Computed values

crystal & space group & theory & vibrational Helmholtz free energy at 50 K [meV atom⁻¹] & vibrational Helmholtz free energy at 100 K [meV atom⁻¹] & vibrational Helmholtz free energy at 200 K [meV atom⁻¹] & vibrational Helmholtz free energy at 298 K [meV atom⁻¹] & vibrational Helmholtz free energy at 600 K [meV atom⁻¹] & vibrational Helmholtz free energy at 1000 K [meV atom⁻¹] \\
\hline
BaAg2GeSe4 & I222 & r2SCAN+rVV10 & 21 & 13 & -16 & -56 & -223 & -505 \\
A-site-ordered perovskite Al₄Mn₃YO₁₂ & - & r2SCAN+U & 80 & 79 & 74 & 63 & -6 & -150 \\
CsC₄O₃N₂H₄I & P1̄ & r2SCAN & 167 & 163 & 152 & 135 & 60 & -80 \\
TiHf₇O₁₆ & P1 & r2SCAN & 69 & 67 & 59 & 43 & -41 & -207 \\
Al₅Ni₂La & Immm & r2SCAN & 42 & 40 & 27 & 4 & -107 & -313 \\
AlMgY & P6̄2m & r2SCAN & 35 & 32 & 16 & -10 & -133 & -356 \\
RuCa₃NaO₆ & R3̄c & r2SCAN & 60 & 59 & 50 & 33 & -55 & -229 \\
Cu2MnSiS4 & I-42m & r2SCAN & 43 & 40 & 25 & 0.0 & -117 & -331 \\
Ag₂SrGeSe₂S₂ & C2 & r2SCAN & 25 & 19 & -8 & -45 & -203 & -471 \\
Bi2OS2 & C2/m & r2SCAN+rVV10 & 36 & 30 & 9 & -23 & -160 & -402 \\
manganese thiochromite & C2/m & r2SCAN & 44 & 42 & 30 & 8 & -99 & -300 \\
RhNiBO₅ & P1̄ & r2SCAN+U & 87 & 86 & 80 & 69 & 3 & -138 \\
BiCa₂Ba₂SbO & I4mm & r2SCAN+rVV10 & 24 & 18 & -7 & -43 & -197 & -462 \\
Cr₄ZnAgSe₈ & F4̄3m & r2SCAN & 30 & 26 & 7 & -23 & -158 & -397 \\
α-MnMoO4-type CrVO4 & C2/m & r2SCAN+U & 79 & 78 & 71 & 58 & -17 & -170 \\
Al₂Ca₃As₄ & Pnnm & r2SCAN & 34 & 31 & 14 & -14 & -140 & -368 \\
MnZnSrF₆ & P312 & r2SCAN+U & 43 & 40 & 25 & 1 & -114 & -325 \\
MoIn₂SbO₈ & Cmmm & r2SCAN+U & 69 & 68 & 60 & 44 & -39 & -203 \\
Zr₃N₂ & Immm & r2SCAN & 56 & 55 & 45 & 27 & -68 & -249 \\
Heusler AlMnPd₂ & - & r2SCAN & 31 & 27 & 8 & -21 & -155 & -392 \\
In₃Hg₂Ag₃Te₈ & P4̄ & r2SCAN+rVV10 & 15 & 6 & -28 & -74 & -258 & -562 \\
Ca₅SrS₆ & C2/m & r2SCAN & 36 & 33 & 19 & -7 & -126 & -344 \\
VRbBr₃ & P6₃cm & r2SCAN+U+rVV10 & 19 & 11 & -18 & -60 & -231 & -517 \\
cerium(III) bromide & P6₃/m & r2SCAN+U & 18 & 12 & -17 & -57 & -224 & -506 \\